crystal	space group	system	method	remark	result
Si2H6* → SiH3SiH2* + H* elementary reaction on Si-terminated PtSi ((011) facet, axes b < a < c) with an Si precoverage of 15.8 per nm²	-	periodic surface cell of 1.58 square nanometres	rev-vdW-DF2	the search may have missed a lower arrangement of the layer	silicon-hydrogen distance in the activated complex (bond being broken) 1.68 Å; ν‡ (magnitude of the imaginary frequency, fixed slab) 212 cm⁻¹; net QTAIM charge on the adsorbate in the transition state -0.24 e; ΔZPE‡ (forward) -0.05 eV
gaseous ZnMePh	-	name: methyl(phenyl)zinc	CCSD(T)//ωB97X-D3(BJ)	not checked against measurements	IP_vert 9.05 eV; IE_ad 8.70 eV
adsorbate-free hexagonal La2O3(0001)	-	surface O atom (bonded to 4 La; 1.1 Å below the adsorbate-free surface's top heavy atom) beside reacted SiHCl3 (split into Cl2HSi (on La and O) and Cl (on La)), coverage = 0.83/nm2	PBEsol ΔSCF on r2SCAN+rVV10 geometries	its lab check passed, but had no case like this; the substrate's O line converged slowly; other products may be lower; a little less sure, as it converged slowly	EB(O 1s) − EB(substrate O 1s) -0.19 eV
GaAlAs2 (P-4m2) with Si on 3.12% of the As sites (6.8×10²⁰ cm⁻³)	-	ordered alloy, periodic array of neutral dopants, at the undoped r2SCAN lattice, no spin-orbit coupling	HSE06 on r2SCAN geometries	this method missed its lab check	c-axis optical effective mass of the pure host with the Fermi level rigidly shifted to give the same hole density 0.467 m0; conductivity effective mass perpendicular to c for the undoped host with rigid bands at the same hole concentration 0.471 m0
alpha-cristobalite SiO2 (101) surface carrying 4.9 × 10¹⁴ single silanols/cm²	-	band of the umbrella of CH3 bonded to Si (2 modes per cell) at the reacting site after the step O-H* + SiMe3(NC4H8) → O-SiMe2(NC4H8)* + CH4, slab model with a cell area of 1.6 nm²	rev-vdW-DF2	such values missed their lab check in r2SCAN+rVV10; the product may have lower forms	intensity-weighted band center in the harmonic approximation 1247 cm⁻¹
amorphous phase of In-Ga-Zn-O with 5:1:6 cation stoichiometry	-	Zn atom (bonded to 4 O; 3.01 Å from the defect) at an O vacancy holding one H (charge -1; as H on metal; the missing O was bonded to 1 In and 2 Zn; nearest metals Zn at 1.9 Å, Zn at 2.0 Å, In at 2.4 Å, In at 2.7 Å and Zn at 2.8 Å)	DFT-r2SCAN	not checked against measurements; a learned potential made the glass; metals trap two of the electrons, and in HSE06 such forms are almost never as stable as charge +1; without the cell's charged background, about 0.2 eV higher per unit of positive charge; with the core hole its sign may differ	initial-state zinc 1s core-electron binding energy minus its mean value in the film without defects 0.30 eV; initial-state Zn 1s core-level binding energy shift relative to the same atom in the defect-free structure 0.03 eV
CFO* → CF* + O* on Pt(111)	-	-	RPBE//rev-vdW-DF2	-	activation barrier relative to the adsorbed reactant 2.63 eV
hafnium zirconate	Pc	defect pair of a W substitutional on Hf and an O self-interstitial (W_Hf–O_i), polar o-phase, alternating Hf/Zr (001) layers, q = 0, 3-coordinate O site, defect point group C1	HSE06 at r2SCAN's lattice	-	O-W bond distance at the defect site 1.812 Å
clean (1-102) facet of α-phase Al2O3	-	ordered monolayer of the thiol C10H5F17S (R-SH → RS* + H*, R = 1H,1H,2H,2H-perfluorodecyl, H* on a surface anion), molecular coverage 2.05 nm⁻², 1 per periodic cell	BEEF-vdW on rev-vdW-DF2 geometries	this kind of calculation missed its lab check; such changes were mostly too negative	ΔWF upon coating (vacuum-level offset, band bending not included) 0.07 eV
monoclinic HfO2(-111) hydroxylated to 2.3 bridged and 2.3 terminal OH groups/nm²	-	surface Hf atom (bonded to 6 O, and to Cl of the adsorbate; 1.8 Å below the adsorbate-free surface's top heavy atom) beside intact adsorbed SiMe2Cl2, coverage = 0.76/nm2	HSE06 ΔSCF on r2SCAN+rVV10 geometries	its lab check passed, but had no case like this; partly dissociated, with a bond stretched by over 18%; its calibration, in a metal, may not carry over; at best metastable, as a reacted form is lower; less sure for a transition metal in a compound	Hf 4f7/2 core-level binding energy (CLBE, from the surface's pre-adsorption vacuum level, aligned to one measured peak) 21.40 eV
c-boron nitride	-	interstitial H (H_i), spin magnetic moments of 0 and 1 μB in charge states +1 and 0, respectively	DD-r2SCAN	-	(0/+1) CTL above the VBM 4.30 eV; (0/+1) CTL below the CBM 2.38 eV
reaction Zn(C2H5)2* → Zn(C2H5)* + C2H5* on Ir(111) precovered with 1.9 hfac per nm²	-	1.61 nm² cell, hfac: hexafluoroacetylacetonate	rev-vdW-DF2	this method missed its lab check on clean surfaces' barriers; the clean surface's cell may differ in width; further bonds break past the saddle	change in apparent activation energy relative to the clean surface, both measured from the gas phase 0.04 eV
F migration at Ru(10-10) (toward the bulk)	-	fluorine at 1.4 atoms per nm², moving from its lowest energy minimum at depths up to 2.15 Å to its lowest at depths of 2.15 to 4.3 Å	r2SCAN+rVV10 on rescaled rev-vdW-DF2 geometries	not checked against measurements; a host atom moved far off its site	overall barrier height excluding zero-point energy 2.50 eV
amorphous In-Ga-Zn oxide (In:Ga:Zn = 4:1:1)	-	O atom (bonded to 4 In; 3.55 Å from the defect) at an O vacancy (charge 0; the missing O was bonded to 4 In; nearest metals In at 1.9 Å, In at 2.2 Å, In at 2.3 Å, In at 2.7 Å and In at 3.9 Å)	HSE06 on r2SCAN geometries	such values missed their lab check; a learned potential made the glass	C_Q(¹⁷O) 2.69 MHz
magnesium aluminum oxide spinel	Fd-3m	Si substitutional on O (Si_O)	DD-RSH-CAM	an unsure finite-size correction; the host's gap may be too wide	(+4/+5) CTL above the VBM 2.98 eV; (+4/+5) CTL below the CBM 6.25 eV
zinc-blende gallium(III) arsenide	F-43m	defect pair of a Te substitutional on As and a missing Ga atom (Te_As–v_Ga), charge 0, spin 1, about C3v symmetry, nucleus: Ga with 4 As at 2.44 to 2.47 Å, 2.44 Å from the atom with the most spin, mean of 3 alike	PBEsol on HSE06 geometries	the ground state is unsure; probably depends on the cell's size; the isotropic part lacks core polarization	Fermi contact term for ⁶⁹Ga -9.14 MHz; axial hyperfine coupling constant b of ⁶⁹Ga (with A∥ = a + 2b) 0.91 MHz